Computed values

crystal & space group & case & method & mean atomic volume [Å³/atom] \\
\hline
W₂₃RuN₄₈ & C222 & - & r2SCAN meta-GGA & 20.7 \\
Ti₂ScN₂ & C2/m & - & r2SCAN meta-GGA & 12.1 \\
Ga₈As₇N & F4̄3m & - & HSE06 hybrid DFT & 21.2 \\
AsSe₂ & C2 & - & r2SCAN+rVV10 & 26.5 \\
Ti₈C₂N₃ & C2/m & - & r2SCAN meta-GGA & 11.8 \\
TlLu₃C & Pm3̄m & - & r2SCAN meta-GGA & 21.4 \\
Pd₂₀La₃Si₆ & Fm3̄m & - & r2SCAN meta-GGA & 16.3 \\
SnRuSc & I4/mmm & - & r2SCAN meta-GGA & 20.4 \\
PdLaAs & P6₃/mmc & - & GGA-PBEsol & 21.6 \\
lanthanum tritelluride (LaTe₃) & Cmcm & - & r2SCAN+rVV10 & 32.5 \\
SnZnMgO₄ & P4₁22 & - & HSE06 hybrid DFT & 11.5 \\
rock-salt rhodium monohydride & - & spin polarisation off & r2SCAN meta-GGA & 8.1 \\
Gd2HgS4 & Fd-3m & - & r2SCAN meta-GGA & 26.2 \\
Mn₃Nb₂Si & P6₃/mmc & - & r2SCAN meta-GGA & 13.7 \\
TbCu2Ga2 & P4/nmm & - & r2SCAN meta-GGA & 16.8 \\
NiYBN & P4/nmm & - & r2SCAN+rVV10 & 11.3 \\